PBEsol on HSE06 geometries run on alpha-aluminum oxide, Zn-on-Al substitution paired with a vacant Al site, Q = -2, S = 1, ~C1 finished: sum of Al atomic spin populations = -0.01 electrons, sum of O atomic spin populations = 1.95 electrons, sum of Zn atomic spin populations = 0.06 electrons
PBEsol on r²SCAN geometries run on TiSi (titanium monosilicide) (Pnma), Ru diffusion by exchange with a vacancy, replacing titanium, paired with a titanium vacancy, axes b < c < a, rich limits from the pure elements or spontaneous vacancy formation, competing compounds not considered (remark: the same calculation in r2SCAN missed its lab check; diffusion in real samples may be far faster) finished: Q with thermal equilibrium vacancies (Ti-rich limit) = 6.26 eV, Q with thermal equilibrium vacancies (Si-rich limit) = 4.56 eV
HSE06 hybrid DFT run on C (Fd-3m), Be on C's site next to Sn on C's site, in its lowest form at each charge finished: CTL (0/-1) referenced to the valence band edge, cell volume changed hydrostatically by -1.5% = 5.059 eV, CTL (0/-1) referenced to the valence band edge, cell volume changed hydrostatically by +1.5% = 4.871 eV, (0/-1) transition level above the valence band maximum under -2% biaxial (001) in-plane strain, for the lowest-energy orientation = 5.041 eV, (0/-1) transition level above the valence band maximum under +2% biaxial (001) in-plane strain, for the lowest-energy orientation = 4.497 eV, thermodynamic transition level (0/-1) relative to the valence band maximum, uniaxial stress along [110] giving -1% strain, energetically preferred orientation = 5.015 eV, thermodynamic transition level (0/-1) relative to the valence band maximum, uniaxial stress along [110] giving +1% strain, energetically preferred orientation = 4.893 eV
DFT (PBEsol) run on Ni at the coincidence interface of Ru(0001) with O-terminated α-quartz SiO2(0001), one solute atom per 0.82 nm², matched at 13:4 surface cells, rotated by 13.9°, SiO2 strained by -0.9% and -0.9% (remark: not checked against measurements; an idealized interface, with no sites tried inside the SiO2) finished: solute binding energy at the most stable site relative to a substitutional site in bulk Ru, negative if bound = -0.04 eV